Simulation summary

r2SCAN meta-GGA gives the (010) surface of PdNiGe2 (Pmc21) (18.0 Å film) a vacuum work function of 4.25 eV.
GGA-PBE gives the (001) surface of IrPd2NiGe2 (P-4m2) (6.4 Å film) a vacuum work function of 4.62 eV.
DFT-LDA gives the (010) surface plane of Si4CGe3 (Cm) (5.5 Å thin film) a vacuum work function of 5.13 eV.
GGA-PBEsol gives the (11-20) surface plane of AlWN2 (P3m1) (8.9 Å thin film) a vacuum work function of 3.70 eV.